First-principles data

## AlPtMg$_{2}$Ba [P4/mmm]
r2SCAN results
real part ε$_{1}$ of the complex permittivity for 633 nm light: 7.2
imaginary part of the relative permittivity at 633 nm: 18

## IrRh$_{8}$ [I4/mmm]
r2SCAN results
real part ε$_{1}$ of the complex permittivity for 633 nm light: -40
imaginary part of the relative permittivity at 633 nm: 35

## Bi$_{2}$GaIn$_{4}$ [Cmmm]
r2SCAN+rVV10 results
real part ε$_{1}$ of the complex permittivity for 633 nm light: -25
imaginary part of the relative permittivity at 633 nm: 21

## Ga$_{2}$Ru$_{3}$V [P4/mmm]
r2SCAN results
real part ε$_{1}$ of the complex permittivity for 633 nm light: 18
imaginary part of the relative permittivity at 633 nm: 33

## Al$_{12}$Nb [Im$\bar{3}$]
r2SCAN results
real part ε$_{1}$ of the complex permittivity for 633 nm light: -19
imaginary part of the relative permittivity at 633 nm: 42

## Zn$_{8}$Rh$_{4}$Sc [I4/mmm]
r2SCAN results
real part ε$_{1}$ of the complex permittivity for 633 nm light: -1.9
imaginary part of the relative permittivity at 633 nm: 10

## In$_{2}$AuAg [Amm2]
r2SCAN results
real part ε$_{1}$ of the complex permittivity for 633 nm light: -27
imaginary part of the relative permittivity at 633 nm: 22

## HfIr$_{2}$Si [Cmcm]
r2SCAN results
real part ε$_{1}$ of the complex permittivity for 633 nm light: 10
imaginary part of the relative permittivity at 633 nm: 16

## YRh2Ga [R-3m]
r2SCAN results
real part ε$_{1}$ of the complex permittivity for 633 nm light: -4.8
imaginary part of the relative permittivity at 633 nm: 25

## Au$_{2}$Pd$_{5}$Sc [Pbam]
r2SCAN results
real part ε$_{1}$ of the complex permittivity for 633 nm light: -5.1
imaginary part of the relative permittivity at 633 nm: 22

## Mg3GaN [Pm-3m]
r2SCAN results
real part ε$_{1}$ of the complex permittivity for 633 nm light: -12
imaginary part of the relative permittivity at 633 nm: 5.8

## Pd$_{2}$Y$_{2}$B$_{2}$CN [P4mm]
r2SCAN results
real part ε$_{1}$ of the complex permittivity for 633 nm light: 4.8
imaginary part of the relative permittivity at 633 nm: 9.1

## Au$_{3}$Pt [I4/mmm]
r2SCAN results
real part ε$_{1}$ of the complex permittivity for 633 nm light: -6.5
imaginary part of the relative permittivity at 633 nm: 17

## Sr4Mg3Ag [P4/mmm]
r2SCAN results
real part ε$_{1}$ of the complex permittivity for 633 nm light: -1.1
imaginary part of the relative permittivity at 633 nm: 10

## Al$_{7}$AuCa$_{2}$ [P4mm]
r2SCAN results
real part ε$_{1}$ of the complex permittivity for 633 nm light: 2.8
imaginary part of the relative permittivity at 633 nm: 34

## In$_{2}$ZnLa$_{3}$ [P4/mmm]
r2SCAN results
real part ε$_{1}$ of the complex permittivity for 633 nm light: -1.5
imaginary part of the relative permittivity at 633 nm: 24

## AuAgPd$_{2}$Mg$_{4}$ [R$\bar{3}$m]
r2SCAN results
real part ε$_{1}$ of the complex permittivity for 633 nm light: -12
imaginary part of the relative permittivity at 633 nm: 5.4

## Au$_{2}$PdMg$_{4}$Li [R$\bar{3}$m]
r2SCAN results
real part ε$_{1}$ of the complex permittivity for 633 nm light: -13
imaginary part of the relative permittivity at 633 nm: 7.0

## AlPtMn [P6$_{3}$/mmc]
r2SCAN results
real part ε$_{1}$ of the complex permittivity for 633 nm light: -4.4
imaginary part of the relative permittivity at 633 nm: 17

## Sr2PtCu3Ga4 [P-4m2]
r2SCAN results
real part ε$_{1}$ of the complex permittivity for 633 nm light: -15
imaginary part of the relative permittivity at 633 nm: 13

## AgCa$_{2}$Ge$_{2}$ [P4/mbm]
r2SCAN results
real part ε$_{1}$ of the complex permittivity for 633 nm light: 0.11
imaginary part of the relative permittivity at 633 nm: 14

## Zn$_{4}$Ag$_{4}$Sc$_{3}$ [Immm]
r2SCAN results
real part ε$_{1}$ of the complex permittivity for 633 nm light: -9.0
imaginary part of the relative permittivity at 633 nm: 11

## HfRhZnAl [F-43m]
r2SCAN results
real part ε$_{1}$ of the complex permittivity for 633 nm light: -0.41
imaginary part of the relative permittivity at 633 nm: 15

## La2In3Ga [Fmmm]
r2SCAN results
real part ε$_{1}$ of the complex permittivity for 633 nm light: 2.6
imaginary part of the relative permittivity at 633 nm: 15